* CsNdO2 (R-3m): DFT-PBEsol unit-cell parameter a 3.610 Å, c 20.36 Å, calculated density 6.703 g/cm³, mean nearest-neighbour distance 2.549 Å, shortest O–neighbor distance in the first coordination shell 2.375 Å, first-shell O bond distance (max.) 2.375 Å [expt.: CsNdO2 (β-RbScO2 type, P-6m2): density 6.28 g/cm³ (powder)]
* arsenopyrite-type FeAsTe, -3% uniaxial strain along [010]: DFT (r2SCAN) lowest optical phonon frequency at Γ (imaginary shown as negative) 104.2 cm⁻¹